At the r2SCAN level, the C_N defect (next to 3 Al and 1 In) in Al2 In1 N2 P1 (P3m1) (25% C substitution) shows a density of states within about 0.4 eV of the Fermi energy of 0.186 states/eV per atom.

According to AM05, a neutral Al vacancy (site 4 of 7) in Al13Os4 (P-1) (34-atom cell) has a density of states within about 0.4 eV of the Fermi energy of 0.325 states/eV per atom.

At the RPBE level, the Ta_W defect in O5 Ru1 W1 (Pmma) (1-in-4 replacement) shows a density of states within about 0.4 eV of the Fermi energy of 0.208 states/eV per atom.

At the PBEsol level, Fe1 O4 Ti2 (Fd-3m) shows a density of states within about 0.4 eV of the Fermi energy of 0.767 states/eV per atom and a spin polarization P close to the Fermi level of -57.69 %.